Calculated properties

| compound | symmetry | functional | V/N [A^3/atom] |
|---|---|---|---|
| AlGaInSb3 | P3m1 | PET-OMat-S (machine-learned potential) | 32.2 |